Simulation summary

formula & symmetry & case & functional & volume [Å³/atom] \\
\hline
Pb6ZnS2Se5 & R3m & - & HSE06 & 35.1 \\
SrYAl4 & F-43m, No. 216 & -0.5% (110) biaxial strain & OFR2 & 21.1 \\
Ga2AlTe3 & C2/m, No. 12 & +2.4% [010] uniaxial strain & PET-OMat-S+D3(BJ) (machine-learned potential) & 30.3 \\
Cs2SrCdCl6 & Fm-3m, No. 225 & -1.6% (110) biaxial strain & PBEsol+D3 & 30.4 \\